First-principles data

## δ-titanium(III) nitride
r²SCAN results
remark: without LO-TO splitting
maximum zone-center phonon frequency (no LO-TO splitting): 520 cm^-1